{"formula": "La6NiSn2", "sg": "No. 225", "xc": "PET-OMat-S (machine-learned potential)", "longitudinal sound velocity v_l (polycrystalline) [km/s]": 2.939, "transverse elastic wave velocity in the polycrystal [km/s]": 1.555, "Debye characteristic temperature from elastic data [K]": 164.1}
{"formula": "Co12Ni3Pd", "sg": "No. 187", "xc": "PET-OMat-S (machine-learned potential)", "Hill shear modulus [GPa]": 90.48, "isotropic Young's modulus in the Voigt–Reuss–Hill (VRH) scheme [GPa]": 230.5, "C11 [GPa]": 304.4, "C12 [GPa]": 117.6, "C13 [GPa]": 86.75, "C33 [GPa]": 336.3}
{"formula": "Co4IrRh2", "sg": "No. 12", "xc": "PBEsol", "formation enthalpy [eV atom⁻¹]": 0.07}
{"formula": "Ag5F8In", "sg": "No. 82", "case": "neutral Ag monovacancy (VAg) (4-fold site), 28 atoms/cell", "xc": "r2SCAN+D3(BJ)-ATM", "total magnetization of the cell [Bohr magnetons]": 1, "largest on-site spin moment [Bohr magnetons]": 0.515}
{"formula": "Pb2SSe5Sn4", "sg": "No. 1", "case": "Bi on the Se site (BiSe) (site 3 of 5), on 1 of 10 sublattice sites", "xc": "r²SCAN", "energy of substitution [eV]": 1.78}
{"formula": "MgY2Cu2", "sg": "P4/mbm", "case": "(100) surface, 11.4 Å film", "xc": "PBEsol", "work function [eV]": 3.24}
{"formula": "Co2PdPt3Si6", "sg": "No. 25", "xc": "r²SCAN", "Debye characteristic temperature from elastic data [K]": 400.7}
{"formula": "Zr2Pd3Te10", "sg": "P-1", "case": "neutral Te vacancy (site 1 of 5), 30-atom cell", "xc": "rVV10", "average outward displacement of the defect's nearest neighbors [angstrom]": 0.318, "maximum displacement of a host atom from its unrelaxed position [angstrom]": 0.727}
{"formula": "Cu6Pt", "sg": "No. 148", "xc": "MS0", "remark": "doubtful: it includes the strain energy of another functional's geometry", "formation enthalpy [eV atom⁻¹]": -0.07}
{"formula": "Nb2Se5Te", "sg": "No. 6", "xc": "rev-vdW-DF2", "formation enthalpy [eV atom⁻¹]": -0.61}
{"formula": "La2Ni4AlP3", "sg": "P-4m2", "case": "neutral La vacancy, 30-atom cell, from the pure elements", "xc": "LDA", "remark": "doubtful: it includes the strain energy of another functional's geometry", "formation enthalpy [eV]": 4.95}
{"formula": "LuIrAl", "sg": "P-62m", "case": "(10-10) surface, 6.0 Å film", "xc": "r2SCAN+SOC", "remark": "doubtful", "electronic DOS in a window of about ±0.2 eV centered on the Fermi energy [states/eV per atom]": 0.501}
{"formula": "Ba2GaInO5", "sg": "No. 46", "case": "Hg on the Ga site (HgGa), on 1 of 4 sublattice sites", "xc": "PBEsol", "remark": "doubtful: the moment doesn't fit the electron count, so bands are partly filled on this k-mesh", "total magnetization of the cell [Bohr magnetons]": 0.777, "largest on-site spin moment [Bohr magnetons]": 0.082}
{"formula": "Ca2Ni3O8(110)", "sg": "No. 12", "case": "film 10.0 angstroms in thickness", "xc": "r²SCAN", "VBM depth below vacuum [eV]": 5.42}
{"formula": "InIrMg2O6", "sg": "No. 146", "case": "neutral In-on-Ir antisite defect (InIr), 40 atoms/cell", "xc": "TASK", "remark": "not the ground state", "total magnetization of the cell [Bohr magnetons]": 8, "largest on-site spin moment [Bohr magnetons]": 1.494}
{"formula": "CoGeMn", "sg": "No. 194", "case": "vanadium on the Mn site, 8.33% V doping", "xc": "PBEsol", "remark": "doubtful", "a-axis lattice constant [angstrom]": 4.026, "lattice constant c [angstrom]": 5.028, "mean distance between the dopant and its 14 nearest neighbours [angstrom]": 2.624, "change in average atomic volume [%]": 0.412}
{"formula": "CrLaS3", "sg": "No. 62", "case": "P on the S site (PS) (next to 2 Cr), on 1 of 24 sublattice sites", "xc": "HSE06", "remark": "doubtful: it includes the strain energy of another functional's geometry", "energy of substitution [eV]": 2.14}
{"formula": "Ba2IP(11-20)", "sg": "No. 166", "case": "film 4.7 angstroms in thickness", "xc": "MACE-MPA-0 (machine-learned potential)", "surface energy [J/m^2]": 0.40}
{"formula": "Co2FeNi6", "sg": "No. 2", "xc": "MACE-MPA-0 (machine-learned potential)", "average volume per atom [Å³ per atom]": 11.1}
{"formula": "AuZn2Zr", "sg": "No. 216", "case": "neutral H interstitial (H_i), 32 atoms/cell", "xc": "r²SCAN", "maximum displacement of a host atom from its unrelaxed position [angstrom]": 0.346}
{"formula": "Au3BaGe", "sg": "No. 12", "case": "Sb on the Ge site (SbGe), on 1 of 6 sublattice sites", "xc": "WC", "remark": "doubtful: it includes the strain energy of another functional's geometry", "energy of substitution [eV]": 0.37}
{"formula": "ZrAuGa", "sg": "F-43m", "xc": "MACE-MPA-0 (machine-learned potential)", "Hill shear modulus [GPa]": 34.25, "isotropic Young's modulus in the Voigt–Reuss–Hill (VRH) scheme [GPa]": 93.11, "C11 [GPa]": 150.7, "C12 [GPa]": 90.20, "C44 [GPa]": 37.20, "Poisson's ratio from the Hill-averaged bulk and shear moduli": 0.359}
{"formula": "LaRhNiGa2", "sg": "P4/nmm", "case": "(100) surface, 4.3 Å film", "xc": "PBEsol", "surface energy [J/m^2]": 1.29}
{"formula": "LaPd8Cu4", "sg": "C2/m", "case": "neutral Pd-on-Cu antisite, 26-atom cell, from the pure elements", "xc": "PET-OMat-S (machine-learned potential)", "formation enthalpy [eV]": 0.34}